Simulation summary

Task: estimate the RPBE//PBE0-D3(BJ) result for the gas-phase reaction cyclo[C(CH(CH3)2)CH2CH2C(CH3)CHCH] → cyclo[C(CH(CH3)2)CHCH2C(CH3)CHCH] + H (remark: not checked against measurements).
Answer: reaction enthalpy at 298 K 280.7 kJ/mol

Task: estimate the CCSD(T)//PBE0-D3(BJ) result for the gas-phase reaction PH3 + H2O → PH2(OH) + H2 (remark: not checked against measurements).
Answer: reaction enthalpy at 298 K 33.3 kJ/mol

Task: estimate the ωB97M-V//PBE0-D3(BJ) result for the gas-phase reaction AlMe2(NEt2) → AlHMe2 + EtN=CHMe (remark: not checked against measurements).
Answer: reaction enthalpy at 298 K 165.5 kJ/mol, Δ$_r$G (298 K, 1 bar) 111 kJ/mol, Δ$_r$G (500 K, 1 bar) 72 kJ/mol and Δ$_r$G (700 K, 1 bar) 32 kJ/mol

Q: What does r2SCAN-D4//PBE0-D3(BJ) give for the gas-phase reaction Al(CH3CH(CH2)CH3)2Br → Al(CH3CH(CH2)CH3)Br + CH3CH(CH2)CH3 (remark: not checked against measurements)?
A: The reaction enthalpy at 298 K is 296.7 kJ/mol.

Task: estimate the r2SCAN-D4//PBE0-D3(BJ) result for the gas-phase reaction TiBr4 → TiBr3 + Br (remark: not checked against measurements).
Answer: reaction enthalpy at 298 K 338.3 kJ/mol

Task: estimate the PBE0-D3(BJ)//ωB97X-D3(BJ) result for the protolytic elimination of CH$_3$CHCH$_2$ from Rh(CH$_2$CHCH$_2$)(CO)$_2$ + HCOOH to form Rh(HCOO)(CO)$_2$ in the gas phase (remark: the same calculation in ωB97M-V missed its lab check on transition metals' reaction enthalpies).
Answer: enthalpy of reaction at 298 K 5.1 kJ/mol

Q: What does PBE0-D3(BJ) give for the gas-phase reaction MoOCl4 → MoOCl3 + Cl?
A: The reaction enthalpy at 298 K is 201.5 kJ/mol and the ΔrS at 298 K, 1 bar is 160 J/(mol K).

Task: estimate the ωB97M-V//ωB97X-D3(BJ) result for the ligand redistribution CuI(g) + Zn(C$_2$H$_5$)$_2$(g) → Cu(C$_2$H$_5$)(g) + Zn(C$_2$H$_5$)I(g) (remark: not checked against measurements).
Answer: enthalpy of reaction at 298 K 9.4 kJ/mol, molar Gibbs energy change on reaction at 100 °C and a pressure of 1 bar 6.6 kJ/mol, molar Gibbs energy change on reaction at 200 °C and a pressure of 1 bar 5.6 kJ/mol, molar Gibbs energy change on reaction at 300 °C and a pressure of 1 bar 4.7 kJ/mol and molar Gibbs energy change on reaction at 400 °C and a pressure of 1 bar 3.7 kJ/mol

Task: estimate the PW6B95-D3(BJ)//ωB97X-D3(BJ) result for the gas-phase abstraction pathway from RhCl(CO)$_2$ + CH$_3$ to Rh(CO)$_2$ + CH$_3$Cl (remark: the same calculation in ωB97M-V missed its lab check on transition metals' reaction enthalpies).
Answer: enthalpy of reaction at 298 K -3.0 kJ/mol

Task: estimate the ωB97M(2)//PBE0-D3(BJ) result for the gas-phase reaction SiBr2Cl2 → SiBrCl2 + Br.
Answer: reaction enthalpy at 298 K 380.4 kJ/mol

Q: What does PW6B95-D3(BJ)//ωB97X-D3(BJ) give for the gas-phase reaction Hf(CH3)2Cp2 + SiH(OSiH3)3 → HfH(CH3)2Cp + Si(OSiH3)3(cyclo[CHCHCHCHCH]) (second reactant: a molecular model of a hydride; surface modeled: silica) (remark: not checked against measurements)?
A: The enthalpy of reaction at 298 K is 179.2 kJ/mol.

Task: estimate the PBE0-D3(BJ) result for the gas-phase reaction Sn(OMe)4 → SnH(OMe)3 + HCHO (remark: not checked against measurements).
Answer: reaction enthalpy at 298 K 107.4 kJ/mol and molar reaction entropy Δ_rS_m at 298 K and 1 bar 160 J/(mol K)

Task: estimate the PBE0-D3(BJ)//ωB97X-D3(BJ) result for the gas-phase reaction HfCp2Cl2 + SiH3OH → Hf(OSiH3)Cp2Cl + HCl (second reactant: a molecular model of a lone silanol, in its smallest model; surface modeled: silica) (remark: not checked against measurements).
Answer: enthalpy of reaction at 298 K 17.3 kJ/mol

Q: What does ωB97M(2)//PBE0-D3(BJ) give for the gas-phase reaction TaHCl4 → TaCl3 + HCl (remark: not checked against measurements; a ground state's spin is unsure)?
A: The reaction enthalpy at 298 K is 236.4 kJ/mol.

Task: estimate the PBE0-D3(BJ) result for the gas-phase reaction Ru(tBu-amd)2(CO)2 + H2 → RuH(tBu-amd)(CO)2 + HtBu-amd (tBu-amd: N,N'-di-tert-butylacetamidinato) (remark: not checked against measurements).
Answer: reaction enthalpy at 298 K 42.5 kJ/mol and molar reaction entropy Δ_rS_m at 298 K and 1 bar 123 J/(mol K)

Task: estimate the r2SCAN+rVV10//PBE0-D3(BJ) result for the gas-phase reaction AlH2F → AlHF + H (remark: not checked against measurements).
Answer: reaction enthalpy at 298 K 335.5 kJ/mol